{"formula": "amorphous In-Zn-O with In:Zn = 2:1", "case": "In atom (neighbours O at 2.05, 2.05, 2.12, 2.16 and 2.31 Å; nearest metal Zn at 2.89 Å; 2.26 Å from the defect) at an O vacancy (charge +2; the missing O was bonded to 3 In and 1 Zn; nearest metals In at 2.3 Å, Zn at 2.4 Å, In at 2.7 Å, In at 2.8 Å and In at 3.0 Å)", "xc": "DFT-r2SCAN", "remark": "not checked against measurements; a learned potential made the glass; includes a lasting rearrangement of the glass; without the cell's charged background, about 0.2 eV higher per unit of positive charge; with the core hole its sign may differ", "initial-state In 1s binding-energy shift (relative to its element's mean in the defect-free film) [eV]": 0.39, "initial-state In 1s binding-energy shift (relative to the same atom without the defect) [eV]": 0.66}
{"formula": "amorphous In-Zn oxide (In:Zn = 5:1)", "case": "In atom (neighbours O at 2.16, 2.16, 2.17, 2.20 and 2.22 Å; H at 1.85 Å; nearest metal Zn at 3.08 Å; 1.85 Å from the defect) at interstitial H (charge -1; as H on metal; nearest metals In at 1.9 Å, In at 1.9 Å, In at 3.1 Å, In at 3.3 Å and Zn at 3.4 Å)", "xc": "DFT-r2SCAN", "remark": "not checked against measurements; a learned potential made the glass; usually not the lowest form at this charge; without the cell's charged background, about 0.2 eV higher per unit of positive charge; with the core hole its sign may differ", "initial-state In 1s binding-energy shift (relative to its element's mean in the defect-free film) [eV]": -0.16, "initial-state In 1s binding-energy shift (relative to the same atom without the defect) [eV]": -0.37}